DFT results

## monoclinic Bi3SbS3Te3 (Pm, #6)
rVV10 results
remark: without LO-TO splitting
maximum zone-center phonon frequency (no LO-TO splitting): 216 cm⁻¹

## rhombohedral InAl3PSb3 (R3m, #160)
DFT (PBEsol) results
G_VRH: 29.30 GPa
Young's modulus (Voigt–Reuss–Hill average): 74.84 GPa
elastic tensor component C11: 100.6 GPa
elastic tensor component C12: 36.23 GPa
elastic tensor component C13: 30.75 GPa

## cubic AlSe (aluminum monoselenide) (Fm-3m, #225)
DFT (r2SCAN) results
crystal density: 4.375 g cm⁻³
average nearest-neighbor distance ⟨d_NN⟩: 2.719 Å
unit-cell parameter a: 5.439 Å
⟨d_NN⟩ (Al site, 6-fold coordination): 2.719 Å

## hexagonal Mg6CuGa2 (P-62m, #189)
DFT (r2SCAN) results
remark: doubtful: the k-mesh, or the interpolation on it, may be too coarse
unit-cell parameter a: 7.794 Å
length of lattice vector c: 3.225 Å